Formula; System; Functional; Remark; IR intensity per cell with the field normal to the surface [km/mol]
Q³ α-cristobalite SiO₂(101) surface (4.9 SiOH nm⁻²); band of the Si-O stretch of OH bonded to Hf and Si (one mode per cell) at the reacting site after the step Si-O-H* + HfCl4 → Si-O-HfCl3* + HCl (earlier: SiCl4 binds at O-H and loses Cl as HCl, then H2O replaces the grafted group's Cl with OH, releasing HCl (three times)), 1.6 nm² cell; r2SCAN+rVV10; "not checked against measurements; the product may have lower forms"; 71